Calculated properties

Calculations on the etch step (*O)3Si(CH3) + HCl(g) → (*O)2SiCl(CH3) + *OH (HCl breaking the Si-O back bond) on low-cristobalite SiO2(101) with 4.9 Si–CH3 per square nanometre (A_cell = 1.63 nm²) with rev-vdW-DF2//r2SCAN+rVV10 (remark: r2SCAN+rVV10 missed its lab check on barriers) yield a ΔE‡ relative to the adsorbed reactants of 1.52 eV, a transition-state energy relative to the separated reactants of 1.20 eV and an E_a,rev of 0.55 eV.
With HSE06-D3(BJ)//r2SCAN+rVV10 with a CCSD(T) cluster correction, we obtain for the etch step (*N)2(*NH)SiCl + HF(g) + H2O(g) → (*N)2SiClF···*NH2 + H2O(g) (HF adding across the Si-N back bond (to *NH), with H2O as the proton's relay) on (0001) face of beta-Si3N4 carrying 6.0 NH2 and 6.0 NH groups per square nanometer (A_cell = 1.50 nm²) (remark: r2SCAN+rVV10 missed its lab check on barriers) a ΔE‡ relative to the adsorbed reactants of 1.93 eV, a transition-state energy relative to the separated reactants of 0.62 eV and a backward barrier from a reaction intermediate of 1.06 eV.
With rev-vdW-DF2//r2SCAN+rVV10, we obtain for the etch step (*Ge)SiH2(OH) + HF(g) + H2O(g) → *GeH + H2O(g) + SiH2F(OH)(g) (HF breaking the last Si-Ge back bond, with H2O as the proton's relay) on H-covered Ge(111) with one adatom bound to each topmost Ge (A_cell = 1.25 nm²) (remark: r2SCAN+rVV10 missed its lab check on barriers) a ΔE‡ relative to the adsorbed reactants of 0.90 eV, a transition-state energy relative to the separated reactants of -0.02 eV and a reverse barrier from the adsorbed products of 1.37 eV.
With r2SCAN+rVV10, we obtain for the reaction O-H* + O-AlMeCl* → (O)2AlCl* + CH4 (later ligand exchange; following O-H* + AlMe2Cl → O-AlMeCl* + CH4; the grafted Al is bonded to one O and one OH of the surface) on hydroxylated hexagonal La2O3(0001), with 10.0 OH per nm² (1.20 nm² cell) (remark: this method missed its lab check on barriers) a forward reaction barrier, E_a,fwd of 1.86 eV and a reverse barrier from the adsorbed products of 0.90 eV.
Calculations on the ligand transfer F* + Si(CH3)4 → CH3* + SiF(CH3)3, which hands CH3 to a top Ga atom (originally bonded to 3 N and 3 F) on GaN(0001) with 75 % F coverage relative to top-layer Ga (1.40 nm² slab cell) with ωB97M-V//r2SCAN+rVV10 (remark: r2SCAN+rVV10 missed its lab check on barriers; a higher saddle may lie on the way; the polar slab has an unscreened field) yield an intrinsic barrier from the adsorbed state of 0.45 eV, a transition-state energy relative to the separated reactants of -0.52 eV and a reverse barrier from the adsorbed products of 1.16 eV.
With HSE06-D3(BJ)//r2SCAN+rVV10, we obtain for the reaction O-WCl4* + H2O → O-WCl3(OH)* + HCl (co-reactant's ligand exchange; following O-H* + WCl5 → O-WCl4* + HCl; the grafted W is bonded to one O and one OH of the surface) on OH-covered a-InGaZnO4 with 6.9 OH nm⁻² (in-plane supercell area 1.16 nm²) (remark: r2SCAN+rVV10 missed its lab check on barriers; a higher saddle may lie on the way; a lower path may exist; its electronic state is in doubt; one patch of a glass that a learned potential made; the barrier may be largely the molecule's release from another site; the reference surface relaxed to a lower form; the starting fragment isn't quite the equation's) a forward reaction barrier from the adsorbed state of 1.36 eV, a transition-state energy relative to the separated reactants of 0.39 eV and a reverse barrier relative to an intermediate state of 0.09 eV.
Calculations on the reaction Al(CH3)3(g) + H* → Al(CH3)2* + CH4(g) (exchange with a surface group; the molecule's C atom bonds to the surface group's H atom, and the rest of the molecule stays on the surface) at a surface N adatom on H-covered InN(0001) surface with (2×2) periodicity and N adatoms (in-plane supercell area 1.30 nm²) with rev-vdW-DF2//r2SCAN+rVV10 (remark: not checked against measurements) yield an activation energy referenced to an intermediate of 1.67 eV, a transition-state energy relative to the separated reactants of -0.64 eV and a reverse barrier relative to an intermediate state of 1.26 eV.
Calculations on the ligand transfer O* + CCl4 → O-CCl3* + Cl*, which hands Cl to a top Ni atom (originally bonded to 5 O) on bare NiO(100) (1.38 nm² cell) with r2SCAN+rVV10 (remark: not checked against measurements; a spin crossing wasn't calculated; its electronic state is in doubt; other bonds change too) yield an E_act relative to an intermediate state of 1.32 eV, a transition-state energy relative to the separated reactants of 0.31 eV, a reverse reaction barrier of 2.14 eV and an overall activation barrier (maximum energy increase from any state to a subsequent one) of 1.32 eV.
With r2SCAN+rVV10, we obtain for the etch step *Al + *OH + HF(g) → *Al-F + H2O(g) (HF turning OH into H2O) on hydroxyl-covered α-phase Al2O3(1-102), terminal OH 4.1 nm⁻², bridging OH 4.1 nm⁻² (A_cell = 1.22 nm²) (remark: not checked against measurements; no saddle was found) a reaction barrier relative to the initial structure of the pathway of 0.00 eV.
Calculations on the reaction PH2C(CH3)3(g) → PHC(CH3)3* + H* (dissociative adsorption) at two atoms of one trimer (bare As and bare As) on clean (2×2)-reconstructed InAs(111)B surface (in-plane supercell area 1.92 nm²) with HSE06-D3(BJ)//r2SCAN+rVV10 (remark: r2SCAN+rVV10 missed its lab check on barriers; a lower path may exist) yield a forward reaction barrier from the adsorbed state of 1.44 eV, a transition-state energy relative to the separated reactants of 0.84 eV, an E_a,rev of 1.38 eV and an effective energy barrier (largest climb from any state to any later state on the path) of 1.44 eV.
With ωB97M-V//r2SCAN+rVV10, we obtain for the reaction O-H* + VO(OiPr)3 → O-VO(OiPr)2* + iPrOH (first ligand exchange) on hydroxylated m-HfO2(-111), OH_t = 2.3 nm⁻² and OH_br = 2.3 nm⁻² (t = terminal, br = bridging) (in-plane supercell area 1.31 nm²) (remark: r2SCAN+rVV10 missed its lab check on barriers) a forward reaction barrier from the adsorbed state of 0.56 eV and a transition-state energy relative to the separated reactants of -2.22 eV.
Calculations on the reaction S (adatom) + Si (top layer) → S (top layer) + Si (adatom) (an adatom's exchange into the top layer) on bare Si(001)-(2×1) surface, biaxial strain +3.0% (in-plane supercell area 2.51 nm²) with r2SCAN+rVV10 (remark: not checked against measurements; a bare dimer is flat rather than buckled in some state; a lower path may exist; a structure isn't fully relaxed; on this stretched face a flat dimer may be lower) yield an activation energy referenced to an intermediate of 2.35 eV and an E_a,rev of 0.98 eV.
Calculations on the reaction SiH2Cl* + H* → SiH2* + HCl(g) (elimination from an adsorbed fragment; the group's Cl leaves with the other site's H) at the two atoms of one dimer (Ge-SiH2Cl and Ge-H) on 2×1-reconstructed Si(001), otherwise H-terminated (in-plane supercell area 2.36 nm²) with RPBE//r2SCAN+rVV10 (remark: not checked against measurements; a lower path may exist) yield an activation barrier, largest rise from a minimum to a saddle of 2.66 eV.
Calculations on the reaction O-H* + O-Ta(NMe2)4* → (O)2Ta(NMe2)3* + HNMe2 (later ligand exchange; following O-H* + Ta(NMe2)5 → O-Ta(NMe2)4* + HNMe2; the grafted Ta is bonded to one O and one OH of the surface) on amorphous Ta2O5 with 4.7 OH per nm² (1.27 nm² cell) with ωB97M-V//r2SCAN+rVV10 (remark: r2SCAN+rVV10 missed its lab check on barriers; one patch of a glass that a learned potential made) yield an E_a from the start of the path of 0.02 eV, a reverse barrier from the adsorbed products of 1.00 eV and an energetic span δE, max(E_j − E_i) with state j after state i, desorption included of 1.22 eV.
With r2SCAN on r2SCAN+rVV10 geometries, we obtain for the reaction Mg-O + HF → Mg-F + H-O of one molecule with one Mg-O bond in MgAl2O4 glass (one reaction site selected for a low transition state, bond length 2.01 Å, 5 O on the attacked Mg, 2 Al and 1 Mg on the leaving O, angles to that bond at O of 98° and 151°) (remark: barely checked against measurements; a learned potential made the glass; other bonds change too; probably about 0.2 eV too low, to judge by coupled cluster on molecules; the search is unsure in glasses with a metal; includes the molecule's move from another atom, where it may react more easily; the attacked bond doesn't fully break) an E_a (from the molecule's lowest state next to the bond) of 0.12 eV.
Calculations on the reaction CH3* + H* → CH4(g) (recombinative desorption) at two top atoms that face each other across a trough (Ga-CH3 and P-H) on GaP(110), otherwise clean (A_cell = 1.25 nm²) with RPBE//r2SCAN+rVV10 (remark: r2SCAN+rVV10 missed its lab check on barriers) yield a barrier height ΔE‡ of 1.34 eV and a reverse barrier from the adsorbed products of 1.97 eV.
Calculations on the etch step CCl4(g) → CCl (on 4 Ni) + 3 Cl (each on 4 Ni) (CCl4 breaking its C-Cl bond) on uncovered Ni(100) surface (0.96 nm² slab cell) with r2SCAN+rVV10 (remark: not checked against measurements; no saddle was found) yield an E_TS − E_IS of 0.00 eV.
Calculations on the reaction PH3(g) + Cl* → PH2* + HCl(g) (exchange with a surface group; the molecule's H atom bonds to the surface group's Cl atom, and the rest of the molecule stays on the surface) at a surface In atom on otherwise bare InSb(110) (with an H-terminated Sb neighbour, 1.80 nm² supercell) with rev-vdW-DF2//r2SCAN+rVV10 (remark: not checked against measurements; the barrier may be largely the molecule's release from another site; the saddle may be that of another motion) yield a forward reaction barrier from the adsorbed state of 1.15 eV, a transition-state energy relative to the separated reactants of 0.47 eV, a reverse barrier from the adsorbed products of 0.04 eV and an energetic span δE, max(E_j − E_i) with state j after state i, desorption included of 1.59 eV.
Calculations on the reaction SiH2Br2(g) → SiH2Br* + Br* (dissociative adsorption; the two halves go to the two atoms of one dimer) at whichever two nearby dimer atoms give the lowest path (bare Si and bare Si) on bare silicon (001) wafer surface, 2×1 reconstructed (in-plane supercell area 2.36 nm²) with r2SCAN+rVV10 (remark: this method missed its lab check on barriers) yield a forward reaction barrier from the adsorbed state of 0.08 eV and an effective energy barrier (largest climb from any state to any later state on the path) of 0.08 eV.
With RPBE//r2SCAN+rVV10, we obtain for the etch step (*Cl)(*SbCl)GaCl2 → the surface without it + GaCl3(g) (GaCl3 leaving; once the site has reacted with 3 Cl2) on bare GaSb(110) (1.58 nm² cell) (remark: not checked against measurements; it's only for a move to another site; other bonds change too; the saddle may be that of another motion) an E_act relative to an intermediate state of 0.46 eV, a reverse barrier from the adsorbed products of 1.11 eV and a highest overall barrier between any state and a later state, with the desorption step counted of 0.46 eV.
Calculations on the reaction H2O → OH* + H* (dissociative adsorption) on rutile TiO2(110), clean surface (in-plane supercell area 1.15 nm²) with RPBE//r2SCAN+rVV10 (remark: r2SCAN+rVV10 missed its lab check on barriers; sensitive to the slab's thickness) yield a forward reaction barrier from the adsorbed state of 0.30 eV, a transition-state energy relative to the separated reactants of -0.10 eV and an E_a,rev of 0.41 eV.
Calculations on the ligand transfer F* + SiCl4 → Cl* + SiFCl3, which hands Cl to the added Ga atom (originally bonded to 6 F) on GaF3(01-12) with one added GaF3 unit (2.01 nm² cell) with rev-vdW-DF2//r2SCAN+rVV10 (remark: r2SCAN+rVV10 missed its lab check on barriers; the barrier may be largely the molecule's release from another site) yield an intrinsic barrier from the adsorbed state of 0.68 eV, a transition-state energy relative to the separated reactants of 0.16 eV and a reverse barrier from the adsorbed products of 0.29 eV.
With PBE0-D3(BJ) on r2SCAN+rVV10 geometries, we obtain for the reaction Mg-O + H2 → Mg-H + H-O of one molecule with one Mg-O bond in MgSiO3 glass (via the lowest-energy TS located among the bonds studied) (remark: barely checked against measurements; a learned potential made the glass; probably about 0.2 eV too low, to judge by coupled cluster on molecules; the search is unsure in glasses with a metal; a higher saddle may lie on the way) an E_a (from the molecule's lowest state next to the bond) of 0.75 eV.
Calculations on the reaction H(g) + Cl* → HCl(g) (abstraction by a radical) at a surface Si atom on otherwise H-terminated 4H-SiC(0001) (with an H-terminated Si neighbour, 0.98 nm² supercell) with ωB97M-V//r2SCAN+rVV10 with a CCSD(T) cluster correction (remark: r2SCAN+rVV10 missed its lab check on barriers) yield a forward reaction barrier from the adsorbed state of 0.84 eV, a transition-state energy relative to the separated reactants of 0.83 eV and a reverse barrier from the adsorbed products of 0.60 eV.